* Ba3Ag2 [R-3, No. 148], cesium-on-barium substitution (14-fold site), 1 of 18 replaced: MACE-MPA-0 (machine-learned potential) energy of substitution 0.76 eV
* CaYAuGe [F-43m, No. 216]: r2SCAN enthalpy of formation -0.84 eV per atom
* 1T-TiSe2 [P-3m1], Mg substituting for Ti, 1 in 9: vdW-DF2 (remark: doubtful: it includes the strain energy of another functional's geometry) energy of substitution 1.51 eV
* ordered MoS1.25Se0.25Te0.5 [Pm, No. 6], neutral sulfur vacancy defect (site 2 of 5), supercell size: 24 atoms, reference: pure elements: HSE06+D3(BJ) (remark: doubtful: it includes the strain energy of another functional's geometry) formation energy E_f 3.88 eV
* YCu2O4 [C2/c], P substituting for O, 1 in 16: PBEsol (remark: doubtful: it relaxed to a cell whose proportions differ from the given one's by over 8%) density of states within about 0.4 eV of the Fermi energy 0.339 states/eV per atom, spin polarization around the Fermi energy 11.60 %, total magnetic moment per cell 2.569 μ_B, maximum site-projected spin moment 0.454 μ_B
* SrMgCu2Zn2 [P-3m1]: TM density of states within about 0.2 eV of the Fermi energy 0.455 states/eV per atom
* Ga2Se2Te [I4_1md, No. 109], bismuth-on-tellurium substitution, 1 of 6 replaced: r2SCAN energy of substitution 1.23 eV
* ScZrSnC [P-6m2], P substituting for C, 1 in 8: WC (remark: doubtful: it includes the strain energy of another functional's geometry) energy of substitution -0.49 eV